DFT results

NiSrF<sub>6</sub> in No. 166, at 12 gigapascals; DFT-PBEsol; lowest optical-branch frequency at the BZ center (negative for an imaginary mode) -102.1 cm⁻¹